Calculated properties

trigonal BaSr2Ti3O9 (P-3m1), ε_biax = +0.5% in the (0001) plane; DFT-PBEsol (remark: doubtful: the result may have an error that comes from the set-up or the analysis); electron effective mass 0.56 m0
InI, freestanding sheet, uniaxially strained in-plane by +1%, normal to a shortest lattice vector, remaining dimensions unchanged; DFT-PBE (remark: doubtful); electron effective mass 0.24 m0
rhombohedral In3ScO6 (R3); DFT-PBE; electron effective mass 0.26 m0
rhombohedral ordered InAl0.5Ga0.5O3 (R3); revPBE; electron effective mass 0.20 m0